Computed values

At the SCAN level, monoclinic YSc3AlN5 (space group No. 8) (+0.5% equibiaxial strain in (010)) shows a calculated smallest direct gap of 1.403 eV.
According to PW91, As (space group Im-3m) (at 0.5 GPa) has a density of states at the Fermi level of 0.551 states/eV per atom and a mean Fermi velocity of 14.25 10⁵ m/s.